Computed values

Crystal & Symmetry & Case & Functional & Remark & Result & measured \\
\hline
W4Cr9 & R-3m, rhombohedral & - & r²SCAN+rVV10 & - & formation energy 0.3 eV/atom & - \\
HgAl2Po4 & I-4, tetragonal & substitutional tellurium on the polonium site (TePo), 1 in 20 & DFT (PBEsol) & - & calculated widest gap near the Fermi level 0.265 eV; calculated gap between filled and empty levels 0.265 eV & - \\
Ta4W3Mo4(110) & C2/m, monoclinic & 8.9 Å film & HSE06 hybrid DFT & doubtful: it includes the strain energy of another functional's geometry & surface energy 3.3 J/m2 & - \\
Sr2LaLuF10 & C2, monoclinic & - & AM05 & doubtful & mean electron effective mass 4.91 m_e & - \\
Y2CuAgSe4 & Pm, monoclinic & - & DFT-LDA & doubtful: it includes the strain energy of another functional's geometry & formation energy -1.2 eV/atom & - \\
Co2FeSi & Fm-3m, cubic & substitutional magnesium on the silicon site (MgSi), 1 in 8 & r2SCAN meta-GGA & - & lattice constant a 5.613 Å; mean distance from the doped site to its 8 nearest neighbours 2.498 Å; change in volume per atom 0.842 % & - \\
Rb5H3Cl2(100) & C2/m, monoclinic & 6.2 Å film & HSE03 & - & calculated smallest direct gap 3.201 eV & - \\
Be2Zn3SSe4 & I-4m2, tetragonal & - & DD-r²SCANH & - & calculated widest gap near the Fermi level 3.492 eV; calculated gap between filled and empty levels 3.492 eV & - \\
Ru4Ir3RhCo2 & C2 & - & DFT (PBEsol) & - & volume 13 Å³/atom & - \\
Pd4Ni(001) & I4/mmm, tetragonal & 9.3 Å film & MS1 & - & net magnetic moment 0.4 μB/atom & - \\
Pd2Ni3 & R-3m & - & MACE-MPA-0 (machine-learned potential) & without LO-TO splitting & highest zone-center phonon frequency 262 cm-1 & - \\
SrPdTe(110) & I4_1md, tetragonal & 9.4 Å film & r²SCAN+rVV10 & - & surface energy 0.7 J/m2 & - \\
Ta4CuTe4Se4 & I-4m2 & - & optPBE-vdW & - & density of states within about 0.4 eV of the Fermi level 0.679 states/eV per atom & - \\
MgPb3S3Se(010) & Cm, monoclinic & 10.2 Å film & r2SCAN meta-GGA & - & electron affinity 3.8 eV & - \\
In2Ga4Te3S3 & - & substitutional antimony on the tellurium site (SbTe) (next to 1 Ga and 2 In) in a sheet, 11.1% Sb & DFT (PBEsol) & doubtful & work function 5.2 eV & - \\
Ga18TeSe11S6 & P31m, trigonal & - & HSE06+D3 & - & lattice constant a 6.438 Å; lattice constant c 24.26 Å & - \\
HfPdSi & Pnma & Nb substituting for Hf, 1 in 8 & r²SCAN+D3(BJ) & - & substitution energy 0.9 eV & - \\
PdIn3 & Cmcm, orthorhombic & - & PET-OMat-S (machine-learned potential) & - & shear modulus (Hill average) 15.60 GPa; Young's modulus (Hill average) 43.01 GPa; Poisson's ratio (Hill average) 0.378; longitudinal speed of sound in a polycrystal 3.108 km/s; transverse speed of sound in a polycrystal 1.374 km/s; elastic Debye temperature 163.2 K & - \\
Ba8AuN2 & P-1 & O substituting for N, 1 in 6 & HSE06 hybrid DFT & - & substitution energy -3.8 eV & - \\
Co4NiCu & R3 & - & r2SCAN meta-GGA & - & lattice constant a 4.288 Å; lattice constant c 12.23 Å & - \\
gray antimony (Sb) & - & - & DFT-LDA & - & calculated band gap 0.0 eV & Sb (amorphous): band gap 0.1 eV \\
ordered Ga0.625Al0.375As & P-4m2, tetragonal & substitutional silicon on the arsenic site (SiAs) (next to 1 Al and 3 Ga), 1 in 32 & HSE06 hybrid DFT & doubtful: the k-mesh, or the interpolation on it, may be too coarse & calculated widest gap near the Fermi level 1.647 eV & - \\
Pt5Cu & C2/m & - & optB88-vdW & - & density of states within about 0.2 eV of the Fermi level 1.177 states/eV per atom & - \\
AuSnSb & P3m1, trigonal & neutral gold monovacancy (VAu), 27-atom cell & DFT (PBEsol) & - & density of states within about 0.4 eV of the Fermi level 0.523 states/eV per atom & - \\